DFT results

compound  functional  remark  O adsorbate energy [eV]
Os on Ru(0001) at 105 °C and 5 Pa with −0.4% applied strain  VASP (RPBE)  counted from water less hydrogen  0.03